First-principles data

r2SCAN+U+rVV10 run on Cs4NaCr3Br12 (space group Im-3m) finished: field gradient's asymmetry (Cr) = 0.00, quadrupole coupling size (Cr) = 7.92 MHz, highest NQR line (Cr) = 3.96 MHz